{"formula": "trigonal Mn2CaP2", "sg": "P-3m1, No. 164", "case": "-0.75% [0001] uniaxial strain", "xc": "TPSS", "remark": "doubtful", "atomic volume [Å³/atom]": 16.7}